MACE-MPA-0 (machine-learned potential) gives the (11$\bar{2}$0) face of trigonal WTaN$_2$ (space group P3m1) (slab thickness = 4.5 Å) a surface energy γ of 1.27 J/m².
GGA-PBEsol predicts that the (001) face of tetragonal Nb$_5$Sb$_4$ (space group I4/m) (slab thickness = 7.1 Å) (remark: doubtful: it includes the strain energy of another functional's geometry) has a surface energy γ of 1.86 J/m².
r²SCAN predicts that the (010) face of orthorhombic TiSi (titanium monosilicide) (space group Cmmm) (slab thickness = 4.1 Å) has a surface energy γ of 1.08 J/m².
GGA-PBE gives the (100) face of orthorhombic SnCuNi$_2$ (space group Ama2) (slab thickness = 8.5 Å) (remark: doubtful: it includes the strain energy of another functional's geometry) a surface energy γ of 0.98 J/m².